[r²SCAN+rVV10] trigonal Fe2Ga2S5 [P-3m1, trigonal]: E_f = -0.65 eV per atom
[DFT (r2SCAN)] YBiMg2O6 [R3]: elastic stiffness constant C15 = -9.5 GPa
[r²SCAN+rVV10 and r²SCAN] ZnSnSbP [Cc]: frequency of the strongest IR mode = 322 cm⁻¹, infrared intensity IIR of the strongest IR-active phonon = 248 km/mol, IR intensity summed over all modes = 907 km/mol, ωLO,max = 343 cm⁻¹
[DFT (r2SCAN)] cubic FeZrTe [F-43m, cubic]: static dielectric constant κ = 34.0